B8 MgTe
functional: the study of doping limits (r2SCAN+rVV10, against HSE06's band edges)
p-type doping limit above the valence-band top: -0.30 eV
n-type doping limit below the conduction-band bottom: -0.52 eV

GeS2 (P42/nmc)
functional: the study of doping limits (r2SCAN+rVV10, against HSE06's band edges)
p-type doping limit above the valence-band top: -0.78 eV
n-type doping limit below the conduction-band bottom: -0.33 eV

orthorhombic Ca5In2Sb6 (Pbam)
functional: the study of doping limits (r2SCAN+rVV10, against HSE06's band edges)
p-type doping limit above the valence-band top: -0.57 eV
n-type doping limit below the conduction-band bottom: -0.32 eV

NaCaSiTe3 (C2/m)
functional: the study of doping limits (r2SCAN, against HSE06's band edges)
p-type doping limit above the valence-band top: 0.98 eV
n-type doping limit below the conduction-band bottom: 1.12 eV
lower doping limit: 0.98 eV

orthorhombic ordered Ge0.125Si0.875 (Pmn21)
functional: the study of doping limits (r2SCAN, against HSE06's band edges)
p-type doping limit above the valence-band top: -1.48 eV
n-type doping limit below the conduction-band bottom: -1.21 eV

hexagonal BP (P63mc)
functional: the study of doping limits (r2SCAN, against HSE06's band edges)
p-type doping limit above the valence-band top: -0.92 eV
n-type doping limit below the conduction-band bottom: -0.72 eV
higher doping limit: -0.72 eV

monoclinic HfSi5N8 (C2/m)
functional: the study of doping limits (r2SCAN, against HSE06's band edges)
p-type doping limit above the valence-band top: 0.88 eV
n-type doping limit below the conduction-band bottom: -0.61 eV

Ga2TeSe (P-6m2)
functional: the study of doping limits (r2SCAN+rVV10, against HSE06's band edges)
p-type doping limit above the valence-band top: -0.77 eV